La0.5Y0.5Al0.5Sc0.5O3/KTa0.5Nb0.5O3 on SrTiO3(001); a dielectric-dependent hybrid+SOC; ΔEv (La0.5Y0.5Al0.5Sc0.5O3 relative to KTa0.5Nb0.5O3) 0.008 eV; calculated bandgap of La0.5Y0.5Al0.5Sc0.5O3 6.673 eV; calculated bandgap of KTa0.5Nb0.5O3 3.378 eV
CuPd(110) on top of HfO2(110) (polar orthorhombic hafnia structure); r²SCAN+rVV10; vertical distance across the interface 2.06 Å
W_Ti at the C54-TiSi2(010)/Si(001) interface, incorporated dose: 1.35x10^14 at/cm2; r²SCAN (remark: the contact is strongly strained; an idealized interface; this method failed its lab check); E_interface − E_bulk(C54-TiSi2) of the dopant 0.09 eV
junction between Hg0.125Mg0.875S0.5625Te0.4375 and InAs, (110) orientation, at the in-plane lattice constant of InAs; HSE06+SOC (remark: this method failed a lab check: barrier for electrons); ΔEc (InAs relative to Hg0.125Mg0.875S0.5625Te0.4375) -0.974 eV
Pa(101)/PbBi2S4(100); r²SCAN+rVV10 (remark: this method failed a lab check: work of separation); ideal work of separation 2.47 J/m^2
Pm-3m TiTc(111) on R-3m YOF(0001); r²SCAN+rVV10 (remark: this method failed a lab check: work of separation); ideal work of separation 0.68 J/m^2
a-HfO2 with an Ir3Ba metal gate; r²SCAN (remark: a learned potential made the glass; this method failed a lab check: effective work function on HfO₂); Φm,eff 3.773 eV
Hf on ZnO(10-10); r²SCAN; specific interfacial energy -6.29 J/m^2
P63/mmc Mo2GaC(10-10) on I41/amd LuPO4(100); r²SCAN+rVV10 with HSE06 band edges (remark: this method failed a lab check: a barrier's change between two metals on one substrate); Schottky barrier to the conduction band 3.56 eV; Schottky barrier to the valence band 4.73 eV
Si-site Ga at the interface of TiSi2(311) (C54 structure) with silicon (111), incorporated dose: 1.3x10^14 at/cm2; HSE (remark: the contact is strongly strained; the reference site may not be converged; an idealized interface; the same calculation in r2SCAN failed its lab check); E_seg (from bulk Si) -1.35 eV; E_interface − E_bulk(C54-TiSi2) of the dopant -0.79 eV; dopant transfer energy from bulk Si to bulk C54-TiSi2 -0.56 eV
PdF4(010)/BaGeO3(001); r²SCAN+rVV10; ideal work of separation 0.86 J/m^2; closest atomic contact across the interface 2.44 Å; dipole potential step across the interface 4.26 eV
Al(001) on top of ZrO2(210) (polar orthorhombic hafnia structure); r²SCAN+rVV10 with HSE06 band edges; Schottky barrier to the conduction band 1.60 eV [experiment: Al on ZrO2: Schottky barrier for electrons = 2.7 eV (ALD film on (100) Si, internal photoemission)]
Fd-3m Ca2Ta2O7(100) on R-3m BaGeF6(10-10); r²SCAN+rVV10 with HSE06 band edges; ΔEv (Ca2Ta2O7 relative to BaGeF6) 5.44 eV; ΔEc (Ca2Ta2O7 relative to BaGeF6) 0.60 eV
a-Ta0.8Ca0.2O2.2/GaN gate stack; dielectric-dependent PBE0 (remark: a learned potential made the glass); calculated forbidden gap width of the dielectric 5.602 eV
AlN(10-10) covered by MgCu2; r²SCAN with HSE06 band edges (remark: this method failed its lab check); Schottky barrier to the conduction band 3.20 eV; Schottky barrier to the valence band 2.41 eV
ZnO(10-10) covered by IrTe2; r²SCAN with HSE06 band edges (remark: this method failed its lab check); Schottky barrier to the conduction band 0.76 eV; Schottky barrier to the valence band 1.74 eV
a-Mg2Y2O5/4H-SiC gate stack; r²SCAN (remark: a learned potential made the glass); density ρ of the insulating film 4.183 g/cm3; high-frequency dielectric constant of the insulator 3.437
LaPt5 on SiGe(001); r²SCAN; specific interfacial energy -0.67 J/m^2
Fm-3m Co(110) on Fddd SrN6(011); r²SCAN+rVV10; closest atomic contact across the interface 1.83 Å; dipole potential step across the interface -0.21 eV
LaPd3(110)/tetragonal HfO2(100); r²SCAN+rVV10 (remark: this method failed a lab check: work of separation); ideal work of separation 1.46 J/m^2
trigonal La2O3(01-11) with an Ir3Si4(100) overlayer; r²SCAN+rVV10 with HSE06 band edges (remark: this method failed a lab check: a barrier's change between two metals on one substrate); Schottky barrier to the conduction band 1.52 eV; Schottky barrier to the valence band 3.75 eV
α-Ga2O3(0001) covered by Y5Sn3; r²SCAN with HSE06 band edges (remark: this method failed its lab check); Schottky barrier to the conduction band -0.35 eV; Schottky barrier to the valence band 4.98 eV
a-Ta0.6B0.4O2.1/GaN gate stack; r²SCAN with hybrid band edges (remark: a learned potential made the glass); valence-edge offset (hole barrier) 1.626 eV
a-Al2O3 with a crystalline Ta3ZrN4 metal gate, interfacial oxygen 7 nm⁻²; r²SCAN (remark: a learned potential made the glass); work function of the separated electrode 5.535 eV